formula & symmetry & case & functional & remark & result \\
\hline
trigonal Ge3S3SeTe2 & P31m & - & r2SCAN+D3(BJ)-ATM & - & volume 23 Å³ per atom \\
cubic Ge6SiO8 & F-43m & - & PBEsol & - & bulk modulus 41 GPa \\
orthorhombic YCoIn2 & Cmcm & - & HSE06 & - & formation energy -0.2 eV per atom \\
monoclinic Al3GaSnAs2Se & Cm & - & PET-MAD-S 1.6 (machine-learned potential) & - & formation energy -0.4 eV per atom \\
hexagonal Ti4GaSn & P-6m2 & (11-20) biaxial strain, ε = -3% & r2SCAN & - & volume 16 Å³ per atom \\
W & P6/mmm & - & MACE-MPA-0 (machine-learned potential) & without LO-TO splitting & highest zone-center phonon 141 cm⁻¹ \\
HfNb3S6 & R-3 & - & r2SCAN & - & formation energy -1.3 eV per atom \\
orthorhombic Zr2ZnIn & Cmmm & - & HSE06 & - & theoretical band gap 0.0 eV \\